DFT results

| compound | symmetry | case | theory | result |
|---|---|---|---|---|
| InBO3 (indium borate) | R-3c | on the lattice of FeBO3 | r2SCAN meta-GGA | mean distance to the closest neighbouring atom 1.480 Å; ⟨d⟩ from the In site to its 6 NNs 2.044 Å |
| Co2PtCu4 | Imm2 | on the lattice of Co2PtNi4 | GGA-PBEsol | mean distance to the closest neighbouring atom 2.456 Å; ⟨d⟩ from the Cu site to its 12 NNs 2.501 Å |
| UO2Br | Cmcm | +2.4% uniaxial strain along [100], other dimensions held | rVV10 | mean distance to the closest neighbouring atom 2.360 Å; shortest Br–neighbor distance in the first coordination shell 2.983 Å; longest Br bond length in the first coordination shell 3.059 Å |
| KAu2PO4 | I-42m | on the lattice of KAg2PO4 | r2SCAN meta-GGA | mean distance to the closest neighbouring atom 1.908 Å; ⟨d⟩ from the Au site to its 4 NNs 2.342 Å |
| Mo5Ge3 | I4/mcm | +0.75% shear strain between [100] and [001] | r2SCAN meta-GGA | mean distance to the closest neighbouring atom 2.555 Å; shortest Ge–neighbor distance in the first coordination shell 2.479 Å; longest Ge bond length in the first coordination shell 2.826 Å |
| LaSc3As4 | Cmmm | on the lattice of LaY3As4 | r2SCAN meta-GGA | mean distance to the closest neighbouring atom 2.907 Å; ⟨d⟩ from the Sc site to its 6 NNs 2.927 Å |
| Mg3Y4Sn | R-3m | -2.4% uniaxial strain along [11-20], other dimensions held | r2SCAN meta-GGA | mean distance to the closest neighbouring atom 3.193 Å; shortest Sn–neighbor distance in the first coordination shell 3.213 Å; longest Sn bond length in the first coordination shell 3.263 Å |
| PdCu | Pmmn | on the lattice of PdAg | r2SCAN meta-GGA | mean distance to the closest neighbouring atom 2.719 Å; ⟨d⟩ from the Cu site to its 12 NNs 2.813 Å |
| Sr2HfBiO6 | R3 | on the lattice of Ca2HfBiO6 | GGA-PBEsol | mean distance to the closest neighbouring atom 2.123 Å; ⟨d⟩ from the Sr site to its 6 NNs 2.548 Å |
| Pb2Hf7O16 | R-3 | +5.4% shear strain between [1-100] and [0001] | HSE06 hybrid DFT | mean distance to the closest neighbouring atom 2.099 Å; shortest O–neighbor distance in the first coordination shell 2.015 Å; longest O bond length in the first coordination shell 2.771 Å |
| Ca2MgNi4Ga3 | P-4m2 | on the lattice of Ca2MgNi4Al3 | r2SCAN meta-GGA | mean distance to the closest neighbouring atom 2.545 Å; mean radius of the first coordination shell around the gallium site 2.417 Å |
| VRh7 | P-6m2 | on the lattice of VCo7 | r2SCAN meta-GGA | mean distance to the closest neighbouring atom 2.470 Å; ⟨d⟩ from the Rh site to its 12 NNs 2.485 Å |